First-principles data

| Formula | Space group | Case | Functional | Result |
|---|---|---|---|---|
| rorisite (CaFCl) | P4/nmm | +2.4% biaxial strain in the (001) plane, other dimensions held | DFT-LDA | calculated band gap 5.47 eV |
| RbMnTe2 | I-4m2, no. 119 | - | SCAN | net magnetic moment 1.00 μB per atom |
| Y6ScInN8 | P2/m, no. 10 | (100) biaxial strain, ε∥ = -1.5%, ε⊥ = 0 | GGA-PBEsol | energy relative to the unstrained cell 8.859 meV/atom; mean in-plane stress, positive in tension -6.971 GPa |
| Cd3ZnS4 | R-3m, no. 166 | - | SCAN+rVV10 | onset of strong absorption (10 per μm) 2.835 eV; reflectance at 589 nm 27.53 %; refractive index at 589 nm 3.207; extinction coefficient at 589 nm 0.041; refractive index at 193 nm 1.672; extinction coefficient at 193 nm 1.950 |
| VCuIn2 | P4/mmm, no. 123 | - | r²SCAN | formation energy 0.12 eV per atom |
| Ir2HgGa | Fm-3m | - | DFT-LDA | elastic constant C44 8.35 GPa; Poisson's ratio (Hill average) 0.468; longitudinal speed of sound in a polycrystal 3.810 km/s; transverse speed of sound in a polycrystal 0.940 km/s; elastic Debye temperature 129.1 K |
| NiSi2 | Fm-3m | - | GGA-PBEsol | density of states within about 0.2 eV of the Fermi level 0.300 states/eV per atom; mean Fermi velocity 6.602 10⁵ m/s; shear modulus (Hill average) 51.73 GPa; Young's modulus (Hill average) 140.0 GPa; elastic constant C11 198.9 GPa; elastic constant C12 138.8 GPa |
| Co4PdCu | P-6 | -0.8% uniaxial strain along [11-20] | r²SCAN | calculated band gap 0.00 eV |